First-principles data

| crystal | symmetry | system | functional | remark | result |
|---|---|---|---|---|---|
| low-density a-InGaZnO4 model with ρ = 4.75 g·cm⁻³ | - | O atom (bonded to 2 Ga and 1 Zn; 3.70 Å from the defect) at interstitial H (charge -1; as a hydroxyl; nearest metals Ga at 2.4 Å, Zn at 2.6 Å, In at 2.6 Å, Ga at 3.0 Å and Ga at 3.1 Å) | r²SCAN | not checked against measurements; a learned potential made the glass; metals trap two of the electrons, and in HSE06 such forms are almost never as stable as charge +1; includes a lasting rearrangement of the glass; without the cell's charged background, about 0.2 eV higher per unit of positive charge; with the core hole its sign may differ | initial-state O 1s core-level shift (CLS) from the mean O binding energy in the defect-free film 0.18 eV; initial-state O 1s core-level shift (CLS) from the same atom's binding energy in the pristine structure 0.45 eV |
| Ge(111), with one Cl on each top Ge atom | - | band of the Ge-Cl stretch of Cl bonded to Ge (mixed with the motion of the slab's own bonds; 9 modes per cell), 1.2 nm² cell | rev-vdW-DF2 | not checked against measurements | out-of-plane IR intensity per cell 45 km/mol |
| isolated neutral Co–Lu atom pair | - | lowest electronic state found, classical scattering by the repulsive part of the potential, by centre-of-mass energy | scalar-relativistic r²SCAN | not checked against measurements | σ_MT(E = 100 eV) 3.81 Å²; σ_MT(E = 300 eV) 2.54 Å²; σ_MT(E = 1000 eV) 1.51 Å²; σ_MT(E = 3000 eV) 0.843 Å² |
| (Sr, F) co-doped rutile TiO2 with 1 Sr replacing Ti and 2 F replacing O in 8 formula units | - | lowest arrangement found, stress-free, space group Imm2 | r²SCAN+rVV10 | not checked against measurements | mean titanium–ligand distance 1.917 Å; shortest nearest-neighbour bond length at Ti sites 1.811 Å; effective coordination number (ECN) of titanium 5.2; max. Ti displacement from ideal site 0.55 Å; mean strontium–ligand distance 2.404 Å; shortest nearest-neighbour bond length at Sr sites 2.338 Å |
| amorphous SiO2 with 4.1 OH per nm² | - | S atom (in a molecule with no bond to the surface; bonded to 3 O and C) of intact adsorbed MeSO3H, coverage 0.69 per nm² | r²SCAN ΔSCF on r²SCAN+rVV10 geometries | not checked against measurements; one small patch, and a learned potential made the glass; the surface is metastable, as it has a lower form | ΔBE(S 2p3/2) vs. S bonded to 3 O and C in CH3SO3H(g) -0.56 eV; initial-state part of the S 2p3/2 shift (relative to S bonded to 3 O and C in gaseous MeSO3H) 0.36 eV; final-state (screening) part of the S 2p3/2 shift (relative to S bonded to 3 O and C in gaseous MeSO3H) -0.92 eV |
| MoO2Cl2 on 1 ML H-capped 4H-SiC(0001) (one H atop each top Si) | - | coverage 1.02 per nm², intact | r²SCAN+rVV10 | - | minimum nonbonded Mo(ads)···H(surf) distance 3.13 Å; largest-magnitude change in Mo-O bond length on adsorption (signed) 0.003 Å; largest-magnitude change in Mo-Cl bond length on adsorption (signed) 0.001 Å |
| reaction H2* → 2 H* on Ru(0001) precovered with 1.3 chd per nm² | - | 1.59 nm² cell, chd: 1,3-cyclohexadiene | optB88-vdW//rev-vdW-DF2 | not checked against measurements; the search may have missed a lower arrangement of the layer | ΔE_rxn (species adsorbed separately) -0.67 eV |
| gas-phase reaction MoEt5 → MoEt4 + Et | - | - | r²SCAN-D4//PBE0-D3(BJ) | - | bond-breaking enthalpy at 298 K 102.6 kJ/mol |
| the reaction HCOOH* → CHOH* + O* on Mo(110) precovered with 7.1 F per nm² | - | 1.12 nm² cell | rev-vdW-DF2 | this method missed its lab check on clean surfaces' barriers; the barrier may be too high, as the path starts above the reactants' lowest state; the layer rearranges into a higher form than its reference, and a lower one may exist; any barrier to entering the layer is left out | transition-state energy relative to the gas-phase reactant -0.91 eV |
| vacancy-compensated Ge-doped Al0.67Sc0.33N in the layered hexagonal phase, kept flat, with 12.5% Ge and 4.17% vacancies per cation site | - | stress-free, one quasi-random Al24Sc16Ge6N48 cell | r²SCAN+rVV10 | - | effective CN of Al 4.5; mean Al bond length 1.971 Å; effective CN of Sc 4.8; mean Sc bond length 2.107 Å; effective CN of Ge 4.2; mean Ge bond length 1.925 Å |
| monoclinic hafnium(IV) oxide | P2_1/c, #14 | Si–vacancy defect pair (Si_Hf–V_O), charge -1, spin 1/2, on the O site with 3 Hf at a mean 2.08 Å, about C1 symmetry, nucleus: O with 3 Hf at 2.04 to 2.14 Å, 2.88 Å from the atom with the most spin | PBEsol on HSE06 geometries | - | ¹⁷O isotropic hyperfine coupling constant -14.0 MHz; electron–nuclear dipolar coupling constant T for ¹⁷O (A∥ = A_iso + 2T) -1.30 MHz; oxygen-17 quadrupole coupling constant (QCC) -0.93 MHz; atomic spin population (Voronoi partitioning) 0.022 electrons |
| monoclinic zirconium(IV) oxide | P2_1/c, #14 | Zr vacancy, net spin 1 μB at charge -1 and 0 μB at charge -2, in a metastable form at charge -1 | DD-r²SCAN | one charge is never the lowest (negative U); such values missed their lab check | structural relaxation energy of the q = -1 state from the atomic positions of the q = -2 state 1.58 eV; Huang-Rhys parameter for charge state -1, from the relaxed geometry of charge state -2 51; effective harmonic phonon energy of the q = -1 potential energy curve in the -1/-2 configuration coordinate diagram 27 meV; structural relaxation energy of the q = -2 state from the atomic positions of the q = -1 state 1.65 eV; Huang-Rhys parameter for charge state -2, from the relaxed geometry of charge state -1 43; effective harmonic phonon energy of the q = -2 potential energy curve in the -1/-2 configuration coordinate diagram 34 meV |
| antifluorite AsRh2 | - | - | TASK | not checked against measurements | A_FS (sum of spin-up and spin-down) 29.6 Å⁻²; average Fermi velocity 8.74 ×10⁵ m/s; DOS at E_F 0.331 states/(eV atom) |
| Al on W's site in a stack of monoclinic HfO2(010) between W(110) electrodes with 5.6 more O per nm² | - | in the electrode's outer plane at interface 1, at a site bonded to 1 O + 10 W, 9.4×10¹³ per cm² | GGA-PBEsol | one site in one model | QTAIM atomic charge of Al 1.45 e |
| Si substituting for Ru at the Σ7 (321)[-111] symmetric tilt grain boundary in CsCl-type RuAl | - | 1.0 solute atoms per nm² | r²SCAN | - | shortest Si-Ru contact 2.51 Å; shortest Si-Al contact 2.52 Å; QTAIM (Bader) atomic charge of the Si solute -0.88 e; expansion normal to the boundary relative to the clean boundary 0.01 Å |
| the fcc Cu(001) / 7 O atoms per nm² / fcc Cu(001) junction | - | listed from the bottom up, close-packed rows parallel | GGA-PBEsol | the same calculation in r2SCAN missed its lab check; an idealized interface; the parted faces rebuild | separation energy per unit area at the weakest plane 1.60 J m-2 |